compound	symmetry	method	result
KAg2GeF8	P-1	r2SCAN shifted to the HSE06 gap	refractive index at 589 nm 1.32
Ag6Zn3F14	P3	r2SCAN shifted to the HSE06 gap	refractive index at 589 nm 0.82
Y3CoAlS7	No. 173	r2SCAN shifted to the HSE06 gap	refractive index at 589 nm (across c) 2.47; refractive index at 589 nm (along c) 2.61
Cu2FeF6	No. 14	r2SCAN+U shifted to the HSE06 gap	refractive index at 589 nm 0.38
K3Y2USe6	No. 12	r2SCAN+rVV10 shifted to the HSE06 gap	refractive index at 589 nm (along b) 2.08; refractive index at 589 nm (at 3° from a) 2.08; refractive index at 589 nm (nearly perpendicular to the ab plane) 2.18
Li2Pb3USe6	No. 12	r2SCAN+rVV10 shifted to the HSE06 gap	refractive index at 589 nm (nearly perpendicular to the bc plane) 3.04; refractive index at 589 nm (at 4° from c) 3.13
PrCrO4	I41/amd	r2SCAN+U shifted to the HSE06 gap	refractive index at 589 nm (across c) 2.05; refractive index at 589 nm (along c) 2.17
Tl2Fe3S4	No. 72	r2SCAN shifted to the HSE06 gap	refractive index at 589 nm (along a) 3.12; refractive index at 589 nm (along b) 3.51; refractive index at 589 nm (along c) 3.00